First-principles data

At the r2SCAN+rVV10 level, rhombohedral Ti5Al2C3(0001) on a hexagonal GaN(0001)A substrate, coincidence cell 2 (remark: this method failed a lab check: work of separation) shows a work of separation of 4.74 J/m².
According to r2SCAN meta-GGA, the (010) surface of ZrTa2C2 (Immm) has a work function of 3.81 eV.
At the r2SCAN+rVV10 level, cubic BaSnO3(100) on a cubic KZnF3(100) substrate shows a work of separation of 2.08 J/m², a shortest distance across of 1.97 Å and an interface dipole of -1.95 eV.
According to r2SCAN+rVV10, rhombohedral NaTmS2(0001) on a TiO2(110) [P42/mnm] substrate has a work of separation of 0.532 J/m², a shortest distance across of 2.23 Å and an interface dipole of -2.10 eV.
According to r2SCAN+rVV10, bct In(001) on a cubic RbBr(100) substrate, coincidence cell 2 (remark: this method failed a lab check: work of separation) has a work of separation of 0.256 J/m².
According to HSE06 with spin–orbit coupling, the interface of Ga0.6875In0.3125P with ZnTe0.25Se0.75 on a (110) Ge substrate (remark: this method failed a lab check: barrier for electrons) has an electron barrier from the first layer into the second of -0.00426 eV.
According to r2SCAN with hybrid band edges, amorphous Al0.7Nb0.3O1.8 on GaN (remark: a learned potential made the glass; this method failed a lab check: barrier for electrons) has an electron barrier of 1.50 eV.
According to r2SCAN+rVV10 with HSE06 band edges, the D0a Cu3Al(100)/orthorhombic AlGaN2(010) [wurtzite (10-10)] interface, coincidence cell 3 (remark: this method failed a lab check: a barrier's change between two metals on one substrate) has an electron barrier of 2.00 eV and a hole barrier of 2.39 eV.